{"formula": "MnBe2C2", "sg": "P-3m1, No. 164", "xc": "DFT (r2SCAN)", "total magnetic moment per atom [μB per atom]": 0.00}